Computed values

[r2SCAN+rVV10 with HSE06 band edges] zinc-blende GaSb (F-43m), interstitial W, in the growth that favours it most, with chemical potentials relative to the elements of 0 eV for W (remark: an unsure finite-size correction; a lower state may be missing; not checked against measurements): formation energy (charge +2, Fermi level at VBM) = 4.23 eV, formation energy (charge +1, Fermi level at VBM) = 4.33 eV, formation energy (charge 0, Fermi level at VBM) = 4.84 eV, formation energy (charge -1, Fermi level at VBM) = 6.09 eV, midgap formation energy = 4.77 eV
[r2SCAN with HSE06 band edges] rutile MgF2, Si incorporated on the F sublattice, at the chemical-potential limit giving the lowest formation energy, Δμ(Si) = 0 eV, Δμ(F) = -5.61 eV (elemental references) (remark: not checked against measurements): formation energy (charge +1, Fermi level at VBM) = -0.42 eV, formation energy (charge 0, Fermi level at VBM) = 6.65 eV, formation energy (charge -1, Fermi level at VBM) = 14.38 eV, formation energy (charge -2, Fermi level at VBM) = 22.75 eV
[r2SCAN with HSE06 band edges] Dy2O3 (Ia-3), Ca on Dy's site, on the 8a site with 6 O neighbours at a mean 2.28 Å, in the growth that favours it most, with chemical potentials relative to the elements of -5.31 eV for Ca and -7.83 eV for Dy (remark: the guest's 4f shell is frozen; not checked against measurements): formation energy (charge +1, Fermi level at VBM) = 1.71 eV, formation energy (charge -1, Fermi level at VBM) = 2.58 eV, midgap formation energy = -0.15 eV
[r2SCAN+rVV10 with HSE06 band edges] 2H-MoS2 (P63/mmc), H on S's site, in the growth that favours it most, with chemical potentials relative to the elements of -0.71 eV for H and -1.49 eV for S (remark: the defect may not keep this charge in a larger cell; not checked against measurements): formation energy (charge -2, Fermi level at VBM) = 4.62 eV